Simulation summary

PBEsol ΔSCF on r2SCAN+rVV10 geometries run on amorphous SiO2 after drying, with 1.4 free OH/nm² and exposed, strained Si centers, Cl atom (in Cl5Si2; bonded to Si; one of 5 alike) of reacted Si2Cl6 (split into Cl5Si2 (on O) and Cl (on Si)), areal coverage of 0.69 per square nanometer (remark: not checked against measurements; one small patch, and a learned potential made the glass; the surface is metastable, as it has a lower form; other products may be lower) finished: core-level Cl 2p3/2 binding-energy shift (relative to Cl bonded to Si in gaseous Si2Cl6) = -0.60 eV